[r2SCAN] BaRhGe2 [Cmcm]: imaginary part of the interband dielectric function at 3 eV = 8.6, imaginary part of the interband dielectric function at 5 eV = 7.3
[r2SCAN] ordered SrIn0.25Al0.75 [Pmm2, #25]: imaginary part of the interband dielectric function at 0.5 eV = 24, imaginary part of the interband dielectric function at 0.75 eV = 15, imaginary part of the interband dielectric function at 1 eV = 20, imaginary part of the interband dielectric function at 1.25 eV = 21, imaginary part of the interband dielectric function at 1.5 eV = 16, imaginary part of the interband dielectric function at 2 eV = 11
[r2SCAN] ScGeSi [Cmcm, #63]: stiffness coefficient c11 = 169 GPa, stiffness coefficient c12 = 59.0 GPa, stiffness coefficient c13 = 68.6 GPa, stiffness coefficient c22 = 118 GPa, stiffness coefficient c23 = 38.7 GPa, stiffness coefficient c33 = 217 GPa
[r2SCAN+rVV10 shifted to the HSE06 gap] RhSbBr6 [C2, #5]: refractive index extrapolated to infinite wavelength = 2.40, ion-clamped dielectric constant = 5.76, refractive index at a wavelength of 589 nm = 2.74, long-wavelength Δn = 0.082, birefringence Δn at 589 nm = 0.156, direct absorption onset at α = 1 μm⁻¹ = 2.09 eV
[r2SCAN shifted to the HSE06 gap] ScGaS3 [Pnma, #62]: refractive index extrapolated to infinite wavelength = 2.35, ion-clamped dielectric constant = 5.52, refractive index at a wavelength of 589 nm = 2.49, long-wavelength Δn = 0.089, birefringence Δn at 589 nm = 0.114, Vd = 13
[r2SCAN] Ni4Pd3Pt2 [C2/m, #12]: stiffness coefficient c46 = -14.1 GPa
[r2SCAN+rVV10] NiPtTe2 [R3m]: avg. Bader charge (Ni) = 0.12 e, avg. Bader charge (Pt) = -0.53 e, avg. Bader charge (Te) = 0.21 e
[r2SCAN+U] MnZrTaO6 [P4_2nm, #102]: energy above hull (E_hull) = 46 meV per atom, density ρ = 6.63 g/cc, formation energy with SOC = -3.042 eV atom⁻¹
[HSE06] NaLiMoBr6 [P-31c, #163]: theoretical band-gap energy = 0.90 eV
[r2SCAN] Am3SbO7 [P-1, #2]: VBM offset between the two spin channels = 2.93 eV, spin splitting between the conduction band edges = 0.83 eV
[r2SCAN+rVV10] TlPuH2Br8 [P-1]: H–Br nearest-neighbor distance = 1.45 angstrom, Pu–Br nearest-neighbor distance = 2.68 angstrom, Tl–Br nearest-neighbor distance = 3.20 angstrom
[r2SCAN+rVV10 shifted to the HSE06 gap] TbYH2I4 [P-6m2, #187] (remark: 4f levels left out): direct absorption onset at α = 1 μm⁻¹ = 4.02 eV, theoretical E_onset − Eg = 0.40 eV, direct absorption onset at α = 10 μm⁻¹ = 4.12 eV, α at 589 nm (direct transitions only) = 0.00 per μm, photovoltaic efficiency limit of a 0.5 μm film from direct optical transitions = 0.0 %